DFT results

When the AlAg$_{2}$Mg(1 1 0) surface (#225) (6.9 Å thin film) is calculated with DFT-PBE, the mean distance to the closest neighbouring atom is 2.798 Å, the height difference between the highest and lowest nuclei in the film is 4.992 Å and the minimum atomic pair distance r$_{min}$ is 2.775 Å.

We ran DFT-PBE on a (11$\bar{2}$0)-oriented slab of In$_{2}$PSb (thickness ≈ 8 Å, indices referred to the ordered cell, As substituted for the outermost P) and found that its mean distance to the closest neighbouring atom is 2.797 Å, its out-of-plane distance between the outermost atoms is 6.316 Å and its nearest-neighbour separation between a substitutional atom and the host film is 2.724 Å.

We ran DFT-PBE on a (100)-oriented slab of Ni$_{3}$Pt$_{2}$Co (thickness ≈ 13 Å, indices referred to the ordered cell, Pd substituted for the outermost Pt) and found that its mean distance to the closest neighbouring atom is 2.519 Å, its out-of-plane distance between the outermost atoms is 10.66 Å and its nearest-neighbour separation between a substitutional atom and the host film is 2.596 Å.

We ran DFT (r2SCAN) on the Zn$_{4}$MgO$_{5}$(1 0 0) surface (#12) (4.3 Å thin film) and found that its mean distance to the closest neighbouring atom is 1.871 Å, its height difference between the highest and lowest nuclei in the film is 3.097 Å and its minimum atomic pair distance r$_{min}$ is 1.822 Å.

We ran DFT-PBEsol on the (110) surface of CrFeCoZn (F-43m) (4.1 Å film) and found that its mean distance to the closest neighbouring atom is 2.352 Å, its height difference between the highest and lowest nuclei in the film is 2.409 Å and its minimum atomic pair distance r$_{min}$ is 2.276 Å.

We ran DFT-PBE on a (0001)-oriented slab of Cu$_{2}$Co (~13 Å slab cut parallel to {111} of the cubic parent structure, with Au occupying the outermost Cu sites) and found that its mean distance to the closest neighbouring atom is 2.520 Å, its out-of-plane distance between the outermost atoms is 11.27 Å and its nearest-neighbour separation between a substitutional atom and the host film is 2.877 Å.

We ran DFT-PBE on an ultrathin sheet of Ge$_{2}$TeSe and found that its mean distance to the closest neighbouring atom is 2.621 Å, its out-of-plane distance between the outermost atoms is 3.153 Å, its length of lattice vector a is 8.675 Å, its b-axis lattice constant is 9.291 Å, its avg. distance from Te to its 3 NNs is 2.827 Å and its avg. distance from Se to its 3 NNs is 2.622 Å.

We ran DFT-PBEsol on the (001) surface of C54 TiSi2 (Fddd) (6.4 Å film) and found that its mean distance to the closest neighbouring atom is 2.530 Å, its height difference between the highest and lowest nuclei in the film is 4.303 Å and its minimum atomic pair distance r$_{min}$ is 2.513 Å.